{"compound": "strontium hydride chloride (SrHCl)", "space_group": "P4/nmm", "method": "r²SCAN", "bulk over shear modulus": 1.63, "longitudinal sound speed [km/s]": 4.70, "transverse sound speed [km/s]": 2.73, "mean sound speed [km/s]": 3.03, "Debye temperature [K]": 335, "minimum lattice thermal conductivity [W/(m K)]": 0.78}